[Pt(C$_{2}$H$_{3}$N$_{3}$)(OH)(H$_{2}$O)$_{2}$]⁺ in aqueous solution, square planar, singlet, ligand bound by 1 ring N, protonated at ring N; ligand, in any protonation state: 1,2,4-triazole by B3LYP-D4/C-PCM with no outer waters => bond length from Pt to the ligand's ring N 1.990 Å, bond length from Pt to hydroxide 1.977 Å, shortest bond length from Pt to water 2.086 Å, longest bond length from Pt to water 2.109 Å